Simulation summary

Q: What does PBE0-D3(BJ) give for the gas-phase reaction LaCl2(NCO) → LaCl2 + NCO?
A: The La-L bond length in the reactant (L = leaving ligand, bound through N) is 2.258 Å, the cumulative Wiberg-Mayer bond order of the leaving ligand to the remaining fragment is 0.84, the relaxed force constant of the breaking bond is 194 N/m, the Σq_Bader over the atoms of the leaving ligand, reactant state is -0.73 e and the electronic dissociation energy to unrelaxed fragments is 512 kJ/mol.

Q: What does PBE0-D3(BJ) give for the gas-phase reaction LaCl2(NEtMe) → LaCl2 + NEtMe?
A: The La-L bond length in the reactant (L = leaving ligand, bound through N) is 2.203 Å, the cumulative Wiberg-Mayer bond order of the leaving ligand to the remaining fragment is 1.10, the relaxed force constant of the breaking bond is 222 N/m, the Σq_Bader over the atoms of the leaving ligand, reactant state is -0.57 e and the electronic dissociation energy to unrelaxed fragments is 373 kJ/mol.

Task: estimate the PBE0-D3(BJ) result for the gas-phase reaction La(NiPr2)3 → La(NiPr2)2 + NiPr2.
Answer: La-L bond length in the reactant (L = leaving ligand, bound through N) 2.326 Å, cumulative Wiberg-Mayer bond order of the leaving ligand to the remaining fragment 0.83, relaxed force constant of the breaking bond 155 N/m, Σq_Bader over the atoms of the leaving ligand, reactant state -0.68 e and electronic dissociation energy to unrelaxed fragments 369 kJ/mol

Task: estimate the PBE0-D3(BJ) result for the gas-phase reaction LaCl2(NHMe) → LaCl2 + NHMe.
Answer: La-L bond length in the reactant (L = leaving ligand, bound through N) 2.198 Å, cumulative Wiberg-Mayer bond order of the leaving ligand to the remaining fragment 1.15, relaxed force constant of the breaking bond 225 N/m, Σq_Bader over the atoms of the leaving ligand, reactant state -0.59 e and electronic dissociation energy to unrelaxed fragments 393 kJ/mol

Q: What does PBE0-D3(BJ) give for the gas-phase reaction LaCp3(NMe3) → LaCp3 + NMe3?
A: The La-L bond length in the reactant (L = leaving ligand, bound through N) is 2.830 Å, the cumulative Wiberg-Mayer bond order of the leaving ligand to the remaining fragment is 0.26, the relaxed force constant of the breaking bond is 40 N/m, the Σq_Bader over the atoms of the leaving ligand, reactant state is 0.04 e and the electronic dissociation energy to unrelaxed fragments is 95 kJ/mol.